{"formula": "the aqueous oxidation of the Ge-Si bond of Ge(GeH3)2(OH)-SiH3 (a cluster model of SiGe) by H2O2", "case": "3 further explicit waters, etchant at 1 mol/L, multistep oxidation", "xc": "PBE0-D3(BJ)/SMD//B3LYP-D4", "remark": "this method missed its lab check; ωB97M-V's barriers for Ge and SiGe are far above those from measured etch rates", "Gibbs energy of activation at 25 °C taken as the largest increase from the reactants or any preceding minimum [kJ mol⁻¹]": 86.2, "log10 of the per-bond transition state theory rate in s⁻¹ at 25 °C in 1 M etchant": -2.3}
{"formula": "Al3Ta", "sg": "I4/mmm", "case": "Al on Ta's site, D022 structure", "xc": "r²SCAN + dilute-defect thermodynamics", "remark": "not checked against measurements", "effective defect formation energy in the stoichiometric compound at low temperature [eV]": 2.44}
{"formula": "In-Ga-Zn oxide (amorphous, 2:1:3 metal atomic ratio)", "case": "Ga atom (bonded to 4 O; to 5 O without the defect; 2.38 Å from the defect) at an O vacancy (charge 0; the missing O was bonded to 2 In, 1 Ga and 1 Zn; nearest metals In at 1.9 Å, In at 2.2 Å, Ga at 2.4 Å, Zn at 3.0 Å and Zn at 3.4 Å)", "xc": "r2SCAN meta-GGA", "remark": "such values missed their lab check; a learned potential made the glass; includes a lasting rearrangement of the glass", "gallium-71 quadrupolar coupling C_Q [MHz]": 23.8, "electric-field-gradient (EFG) asymmetry η": 0.49}
{"formula": "OH-terminated m-ZrO2(-111) (4.5 bridging OH nm⁻²)", "case": "C atom (in C9H17N2O3Zr; bonded to H, 2 C and Zr; C-C 1.41 to 1.52 Å, C-Zr 2.50 Å; one of 2 alike) of the adsorbed product of the step O-Zr(C5H5)(NMe2)2* + O3 → O-Zr(NMe2)2(C5H5O3)* (earlier: ZrCp(NMe2)3 binds at O-H and loses NMe2 as HNMe2), adsorbed at an areal density of 0.75/nm²", "xc": "HSE06 ΔSCF on r²SCAN+rVV10 geometries", "remark": "its lab check passed, but had no case like this; the product may have lower forms", "C 1s BE (vs. E_vac of the adsorbate-free surface, one-point calibration to experiment) [eV]": 288.55}